Computed values

Task: estimate the OFR2 result for MgMn4Sn (F-43m).
Answer: electronic DOS in a window of about ±0.2 eV centered on the Fermi energy 1.233 states/eV per atom

Task: estimate the PBEsol result for LaNiAl4Ge2 (R-3m) ((0001)-plane biaxial strain: +2%).
Answer: electronic DOS in a window of about ±0.2 eV centered on the Fermi energy 0.251 states/eV per atom, energy relative to the unstrained structure 8.660 meV per atom and avg. in-plane stress (+ = tension) 3.499 GPa

Task: estimate the vdW-DF2 result for PtRh2Cd (Cmmm).
Answer: electronic DOS in a window of about ±0.2 eV centered on the Fermi energy 1.301 states/eV per atom and ⟨vF⟩ 3.499 10⁵ m/s

Task: estimate the optB86b-vdW+SOC result for ReAg8 (I4/mmm) (lattice parameters set to RePt8 values).
Answer: electronic DOS in a window of about ±0.2 eV centered on the Fermi energy 0.652 states/eV per atom, largest atomic spin magnetic moment 0.521 Bohr magnetons and maximum absolute site-resolved orbital moment m_orb 0.210 Bohr magnetons

Task: estimate the PBEsol+D3(BJ) result for In3Au4Zn (P4/mmm).
Answer: electronic DOS in a window of about ±0.2 eV centered on the Fermi energy 0.409 states/eV per atom

Q: What does OFR2 give for ZrTaSi (P-62m)?
A: The electronic DOS in a window of about ±0.2 eV centered on the Fermi energy is 0.938 states/eV per atom.

Task: estimate the HSE12 result for Ta2Pt (I4/mcm).
Answer: electronic DOS in a window of about ±0.2 eV centered on the Fermi energy 0.421 states/eV per atom

Q: What does PBEsol give for Cr2Mn3Al (P4/mmm) (P = 20 GPa)?
A: The electronic DOS in a window of about ±0.2 eV centered on the Fermi energy is 0.653 states/eV per atom.

Task: estimate the HSE06 result for Hf2V3Co (R-3m) (-1% uniaxial strain along [11-20]).
Answer: electronic DOS in a window of about ±0.2 eV centered on the Fermi energy 0.288 states/eV per atom, energy relative to the unstrained structure 0.781 meV per atom and uniaxial stress (+ tensile, − compressive) -1.595 GPa

Q: What does r²SCAN give for NaCs4NBr2 (R-3m)?
A: The electronic DOS in a window of about ±0.2 eV centered on the Fermi energy is 0.713 states/eV per atom.

Task: estimate the LDA+SOC result for TaNbCN (Imm2).
Answer: electronic DOS in a window of about ±0.2 eV centered on the Fermi energy 0.584 states/eV per atom and ⟨vF⟩ 3.134 10⁵ m/s

Task: estimate the HSE06 result for SrAuSb (P-6m2) ([11-20] axis strained uniaxially by -1.6%).
Answer: electronic DOS in a window of about ±0.2 eV centered on the Fermi energy 0.127 states/eV per atom, energy relative to the unstrained structure 2.465 meV per atom and uniaxial stress (+ tensile, − compressive) -1.680 GPa

Q: What does mBEEF give for MnSeTe (P3m1)?
A: The electronic DOS in a window of about ±0.2 eV centered on the Fermi energy is 0.344 states/eV per atom, the ⟨vF⟩ is 5.119 10⁵ m/s, the spin polarization near the Fermi level is 68.29 % and the largest atomic spin magnetic moment is 3.612 Bohr magnetons.

Q: What does LDA (VWN)+SOC give for RhAg (P-3m1)?
A: The electronic DOS in a window of about ±0.2 eV centered on the Fermi energy is 1.114 states/eV per atom and the ⟨vF⟩ is 3.284 10⁵ m/s.

Q: What does LDA give for Zr2Ge (I4/mcm)?
A: The electronic DOS in a window of about ±0.2 eV centered on the Fermi energy is 0.508 states/eV per atom.

Q: What does r²SCAN give for In3BPSb3 (R3m) (lattice parameters set to In3BAsSb3 values)?
A: The electronic DOS in a window of about ±0.2 eV centered on the Fermi energy is 0.070 states/eV per atom.